Calculated properties

Crystal, Symmetry, Theory, Mass of tellurium liberated in step 1 relative to initial sample mass [%]
calcium yttrium telluride CaY2Te4, #10, r2SCAN+rVV10, 6.1
potassium calcium yttrium telluride K2CaY2Te5, #160, r2SCAN+rVV10, 41.0
CaGeTe2, #6, r2SCAN+rVV10, 34.7